Calculated properties

polar o-Hf0.5Zr0.5O2 co-doped on the cation sublattice with Sc (6.25%) and W (3.12%), cell relaxed to zero stress, single Zr15Hf14Sc2WO64 SQS, all units switched together through Pbcm, oxygen penetrating the cation planes
functional: r2SCAN
remark: not checked against measurements
switching barrier: 161.1 meV per formula unit
energy of the reversed state relative to the start, with the dopants left in place: 2.6 meV per formula unit
spontaneous polarization (half the charge switched along c): 69.6 μC/cm²

the reaction CH3CH* → CH3* + CH* on Al/Cu-terminated η2-CuAl(001) (axes b < c < a)
functional: optB88-vdW//rev-vdW-DF2
remark: the same calculation in rev-vdW-DF2 missed its lab check
activation barrier from the adsorbed reactant: 2.14 eV

bare Rh(111), ordered monolayer of the sulfonic acid C4H10O3S (R-SO3H → RSO3* + ½ H2, R = butyl), 3.22 molecules per nm², 1 per cell
functional: optB88-vdW on rev-vdW-DF2 geometries
remark: not checked against measurements
reaction energy per molecule (from the uncoated surface and the gas, negative if favourable): -1.62 eV

antipolar orthorhombic (Pbca) Hf0.5Zr0.5O2 doped with 6.25 cat.% Ba, charge-compensated by oxygen vacancies on 3.12% of the O sites, epitaxially strained to the (001) plane of the polar phase at +2% biaxial strain, in its own lowest-energy orientation, single Hf15Zr15Ba2O62 SQS
functional: r2SCAN
remark: not checked against measurements
shortest edge of the pseudocubic cell: 4.975 Å
middle edge of the pseudocubic cell: 5.152 Å
longest edge of the pseudocubic cell: 5.419 Å

subsurface O_i in Pt(111), most favorable subsurface site in the 2.15–4.3 Å depth range for the most weakly adsorbed atom at a coverage of 10.6 O atoms per nm² (5 per supercell), the rest left on the surface
functional: RPBE on rescaled rev-vdW-DF2 geometries
remark: the same calculation in rev-vdW-DF2 missed its lab check on pure metals; the layer reconstructs the surface, and other reconstructions may be lower; a whole plane shifted sideways, so it may depend on the slab's size; metastable, as a structure with a displaced host atom lies lower
energy relative to O on the surface: 1.71 eV

an O vacancy with added S near the interface of amorphous La2O3 on amorphous SiO2, 0.5 Å into the amorphous La2O3 from interface 1
functional: HISS
remark: one site in one model; shallow levels aren't counted; includes a wider rearrangement of the stack; its depth differs with its charge
stable charge with the Fermi level at the VBM of amorphous La2O3: 2 e
stable charge with the Fermi level at the CBM of amorphous La2O3: -2 e

OsAl (Pm-3m), free-standing 0.45 nm diameter [111] nanowire, 6 atoms per repeat, as Al3Os3, 300 K, current along the wire
functional: r2SCAN
remark: not checked against measurements; another spin state competes
ballistic conductance (Fermi level shifted by -0.2 eV): 3.99 G₀
ballistic conductance (Fermi level shifted by -0.1 eV): 4.00 G₀
ballistic conductance (Fermi level shifted by +0.1 eV): 3.99 G₀
ballistic conductance (Fermi level shifted by +0.2 eV): 3.97 G₀

aqueous cleavage of the Si-Si bond of Si(OH)3-SiH2CH3 (a cluster model of carbon-doped silicon) by F⁻, associative pathway, 3 additional explicit waters, etchant concentration 1 mol/L
functional: ωB97M-V/SMD//B3LYP-D4
remark: this method missed its lab check
Gibbs energy of the reactant complex relative to the separated reactants (25 °C): 16.8 kJ/mol
Gibbs energy of the first transition state relative to the separated reactants (Si-F forms, 25 °C): 39.9 kJ/mol
Gibbs energy of the first intermediate relative to the separated reactants (adduct, 25 °C): 34.0 kJ/mol
Gibbs energy of the second transition state relative to the separated reactants (Si-Si breaks, 25 °C): 73.9 kJ/mol
Gibbs energy of the second intermediate relative to the separated reactants (with the bond broken and a new group on the center, 25 °C): 49.2 kJ/mol
Gibbs energy of the product complex relative to the separated reactants (25 °C): -89.8 kJ/mol

CH3CHOH adsorbed on Ru(0001) precovered with 1.3 cod per nm², 1.59 nm² cell, cod: 1,5-cyclooctadiene
functional: optB88-vdW//rev-vdW-DF2
remark: the same calculation in rev-vdW-DF2 missed its lab check on clean surfaces
formation energy (against CH4(g), H2O(g) and H2(g)): 1.37 eV

MgZn3Se4 (P-43m), iridium-on-magnesium substitution, ordered alloy
functional: HSE06
remark: a charge may not be stable
highest stable charge: 2 e

monoclinic HfO2 (P21/c), lanthanum–scandium defect pair (La_Hf–Sc_Hf), charge -1, spin 1/2, about C1 symmetry, nucleus: Sc with 7 O at 2.03 to 2.63 Å, part of the defect, 2.04 Å from the atom with the most spin
functional: PBEsol on HSE06 geometries
remark: transition-metal guests' couplings missed their lab check; this charge is never the stable one
isotropic ⁴⁵Sc hyperfine coupling a: -7.31 MHz
axial ⁴⁵Sc hyperfine coupling b (A∥ = a + 2b): 0.97 MHz

a single Ge adatom on Ag(111)
functional: transition-state theory on RPBE with r2SCAN+rVV10's prefactor
remark: the same calculation in r2SCAN+rVV10 missed its lab check on barriers; only a scale, as the barrier is under 3 kT
rate per path of hopping in the easiest direction (25 °C): 2.2e+11 s⁻¹
rate per path of hopping in the easiest direction (100 °C): 3.4e+11 s⁻¹
rate per path of hopping in the easiest direction (250 °C): 5.6e+11 s⁻¹
rate per path of hopping in the easiest direction (400 °C): 7.4e+11 s⁻¹

grain-boundary diffusion of Cl in the bcc Mo Σ13 (510)[001] symmetric tilt boundary
functional: RPBE
remark: the same calculation in r2SCAN missed its lab check
energy of the substitutional Cl above the most stable state of Cl there: 0.00 eV
energy of the Cl interstitial or interstitialcy above the most stable state of Cl there: 0.26 eV

AuAl2 (Fm-3m), oxygen–vacancy defect pair (O_i–Va_Al)
functional: RPBE
remark: not checked against measurements; a lower pair with a displaced host atom isn't counted; a host atom left its site as it relaxed; only metastable, as the same atoms are lower as a pair
formation energy relative to that of O's most stable site (extreme Au-rich limit, where a native defect costs no energy): 0.91 eV
formation energy relative to that of O's most stable site (extreme Al-rich limit, where a native defect costs no energy): 2.29 eV
formation energy relative to that of O's most stable site (chemical potentials midway between their two extremes): 1.29 eV

bare In0.5Ga0.5As(110), O atom (bonded to 2 H, and to Ga of the surface) of intact adsorbed H2O, coverage 0.69 per nm²
functional: PBEsol ΔSCF on r2SCAN+rVV10 geometries
remark: its lab check passed, but had no case like this; the alloy is an ordered stand-in
core-level O 1s binding energy (from the vacuum level of the adsorbate-free surface, calibrated to one measured line): 538.32 eV

the reaction 5 Mo(CO)6(g) + 3 SiH4(g) → Mo5Si3(s) + 30 CO(g) + 6 H2(g)
functional: ωB97M(2) with measured sublimation enthalpies and rev-vdW-DF2's formation energy of the solid
remark: the same calculation in ωB97M-V missed its lab check
reaction enthalpy at 298 K: 11.61 eV

amorphous SiO2 surface at a coverage of 4.1 OH per nm², surface O atom (bonded to Si, and to Mo of the adsorbate; accepting an H bond from O; 1.0 Å below the adsorbate-free surface's top heavy atom) beside the adsorbed product of the step O-H* + (O)2MoCl3* → (O)3MoCl2* + HCl (earlier: MoCl5 binds at O-H and loses Cl as HCl, then the grafted group loses Cl as HCl to another O-H), adsorbed at a surface density of 0.69 × 10¹⁴ per cm²
functional: PBEsol ΔSCF on r2SCAN+rVV10 geometries
remark: its lab check passed, but had no case like this; one small patch, and a learned potential made the glass; the surface is metastable, as it has a lower form; the product may have lower forms
core-level O 1s binding energy (from the vacuum level of the adsorbate-free surface, calibrated to one measured line): 536.81 eV
core-level O 1s binding-energy shift (relative to the substrate's own line): -1.35 eV

TiC (Fm-3m), interstitial Ar, another low site, Ar takes a site of C and pushes that atom out, Ar next to 6 Ti and 12 C, host C displaced off the lattice sites, 0.04 Å from the nearest ideal C site
functional: r2SCAN
Bader charge of Ar: -0.25 e
Bader volume of Ar: 14.2 Å³

(11-20)-oriented α-AlF3, reaction Al* + 3 F* + 3 HBr(g) → Al vacancy + AlBr3(g) + 3 HF(g) at a top Al atom (originally bonded to 5 F), lateral cell area of 1.39 nm²
functional: rev-vdW-DF2//r2SCAN+rVV10
remark: r2SCAN+rVV10 missed its lab check on which materials etch
overall reaction energy per atom removed: 4.25 eV

gas-phase dissociation Te(NHMe)(NEtMe) → Te(NHMe) + NEtMe
functional: ωB97M-V//ωB97X-D3(BJ)
remark: not checked against measurements
bond dissociation energy at 0 K: 1.75 eV

the aqueous oxidation of the Si-H bond of SiH(GeH3)(OH)-H (a cluster model of SiGe) by peracetic acid, 3 further explicit waters, etchant at 1 mol/L, multistep oxidation
functional: LC-ωPBE-D3(BJ)/SMD//B3LYP-D4
remark: this method missed its lab check
Gibbs energy of the reactant complex relative to the separated reactants (25 °C): 16.4 kJ/mol
Gibbs energy of the first intermediate relative to the separated reactants (adduct, 25 °C): 68.4 kJ/mol
Gibbs energy of the second intermediate relative to the separated reactants (adduct, 25 °C): 35.1 kJ/mol
Gibbs energy of the third transition state relative to the separated reactants (H-O forms, Si-H breaks, O-O breaks and 3 H transfers, 25 °C): 123.4 kJ/mol
Gibbs energy of the product complex relative to the separated reactants (25 °C): -433.4 kJ/mol

amorphous indium gallium zinc oxide with an atomic ratio of In:Ga:Zn = 5:1:3, O atom (neighbours Zn at 1.92 Å (which has 4 O), Zn at 2.06 Å (4 O), In at 2.13 Å (5 O), In at 2.37 Å (6 O); 2.03 Å from the defect) at an O vacancy (charge +2; the missing O was bonded to 1 In and 3 Zn; nearest metals Zn at 2.2 Å, In at 2.2 Å, Zn at 2.3 Å, Zn at 2.3 Å and In at 2.8 Å)
functional: LAK ΔSCF on r2SCAN geometries
remark: not checked against measurements; a learned potential made the glass; without the cell's charged background, about 0.2 eV higher per unit of positive charge
core-level O 1s binding-energy shift (relative to its element's mean in the defect-free film): 0.70 eV

zinc-blende ZnSe (F-43m), C on Zn's site, neutral, 1e20 defects/cm³
functional: PBEsol (partly with r2SCAN force constants) + T-matrix and Boltzmann transport
remark: the same calculation in r2SCAN missed its lab check; from a small supercell, whose images affect the defect strongly
mean phonon-defect scattering rate (0.5 THz): 0.43 ns⁻¹
mean phonon-defect scattering rate (1 THz): 14 ns⁻¹
mean phonon-defect scattering rate (1.5 THz): 75 ns⁻¹
mean phonon-defect scattering rate (2 THz): 38 ns⁻¹
mean phonon-defect scattering rate (3 THz): 41 ns⁻¹

MgO (Fm-3m), B on O's site, neutral, 3 unpaired electrons, 1e20 defects/cm³
functional: HSE06 (partly with r2SCAN force constants) + T-matrix and Boltzmann transport
remark: the same calculation in r2SCAN missed its lab check; leaves out scattering by the defect's spin or reorientation
lattice thermal conductivity at 300 K (free paths limited by boundaries to 20 nm): 17.3 W/(m K)
lattice thermal conductivity at 300 K (free paths limited by boundaries to 100 nm): 27.7 W/(m K)
lattice thermal conductivity at 300 K (free paths limited by boundaries to 1000 nm): 38.0 W/(m K)

[Au(C2H8N2)(OH)(H2O)]²⁺ complex in water, square planar, singlet, ligand bound by 2 amine N; ligand, in any protonation state: ethylenediamine
functional: ωB97M-V/SMD//B3LYP-D4 with no outer waters
lowest Wiberg bond order from Au to the ligand's amine N: 0.40
highest Wiberg bond order from Au to the ligand's amine N: 0.52
Wiberg bond order from Au to hydroxide: 0.50
Wiberg bond order from Au to water: 0.29

amorphous In-Ga-Zn oxide (In:Ga:Zn = 1:4:1), O atom (bonded to 3 Ga; 2.71 Å from the defect) at interstitial H (charge -1; as H on metal; nearest metals Ga at 1.7 Å, Ga at 1.8 Å, Ga at 2.7 Å, Ga at 2.9 Å and Zn at 3.2 Å)
functional: r2SCAN
remark: not checked against measurements; a learned potential made the glass; usually not the lowest form at this charge; without the cell's charged background, about 0.2 eV higher per unit of positive charge; with the core hole its sign may differ
initial-state O 1s binding-energy shift (relative to its element's mean in the defect-free film): 0.42 eV
initial-state O 1s binding-energy shift (relative to the same atom without the defect): 0.04 eV

amorphous indium gallium zinc oxide with an atomic ratio of In:Ga:Zn = 3:2:1, O atom (bonded to 1 In, 2 Ga and 1 Zn at 1.89 to 2.13 Å), pristine, quenched model 8
functional: LAK on r2SCAN geometries
remark: such values missed their lab check; a learned potential made the glass
quadrupole coupling C_Q of ¹⁷O: -2.58 MHz

Ga2O3 (R-3c), corundum-type, [0001] tensile loading, remaining stresses kept at zero
functional: r2SCAN
remark: not checked against measurements; approximate; only a few wavevectors were tested
true stress at the first instability (an elastic one): 34.0 GPa
engineering tensile strain at the first instability: 11.4 %

amorphous indium gallium zinc oxide with an atomic ratio of In:Ga:Zn = 1:1:2, O atom (neighbours Ga at 1.87 Å (which has 3 O), Zn at 1.90 Å (4 O), In at 2.06 Å (6 O); 2.95 Å from the defect) at an O vacancy with one H 2.1 Å away (charge -1; as H on metal; the missing O was bonded to 1 Ga and 3 Zn; the metals nearest to the vacant site are Ga at 1.5 Å, Zn at 1.7 Å, Zn at 1.8 Å, Zn at 2.0 Å and Zn at 3.3 Å)
functional: HSE06 ΔSCF on r2SCAN geometries
remark: not checked against measurements; a learned potential made the glass; it may ionize in a larger cell; metals trap two of the electrons, and in HSE06 such forms are almost never as stable as charge +1; without the cell's charged background, about 0.2 eV higher per unit of positive charge
core-level O 1s binding-energy shift (relative to its element's mean in the defect-free film): -0.78 eV

SiHI2–H bond-breaking step SiH2I2* → SiHI2* + H* on Si-terminated TaSi2(10-12) with 3.9 N(CH3)2 nm⁻² preadsorbed, simulation cell of 1.53 nm² in the surface plane
functional: rev-vdW-DF2
remark: not checked against measurements; an adsorbed state may be short-lived; it may split as it lands; the surface itself rearranges; the layer rearranges into a higher form than its reference, and a lower one may exist
reaction energy (each species adsorbed separately): -0.17 eV

amorphous In-Ga-Zn oxide (In:Ga:Zn = 2:1:3), O atom (bonded to 3 In and 1 Zn; 3.37 Å from the defect) at an O vacancy (charge +2; the missing O was bonded to 2 In and 1 Zn; nearest metals In at 2.3 Å, In at 2.5 Å, Zn at 2.8 Å, Ga at 2.9 Å and Ga at 3.0 Å)
functional: r2SCAN
remark: such values missed their lab check; a learned potential made the glass
quadrupole coupling C_Q of ¹⁷O: -3.17 MHz
field-gradient asymmetry η: 0.43

amorphous In-Zn oxide (In:Zn = 1:2), O atom (bonded to 1 In and 3 Zn; 2.92 Å from the defect) at interstitial H (charge +1; as a hydroxyl; nearest metals Zn at 2.3 Å, Zn at 2.4 Å, Zn at 2.5 Å, In at 2.6 Å and Zn at 2.7 Å)
functional: r2SCAN
remark: not checked against measurements; a learned potential made the glass; includes a lasting rearrangement of the glass; without the cell's charged background, about 0.2 eV higher per unit of positive charge; with the core hole its sign may differ
initial-state O 1s binding-energy shift (relative to its element's mean in the defect-free film): 0.42 eV
initial-state O 1s binding-energy shift (relative to the same atom without the defect): 0.02 eV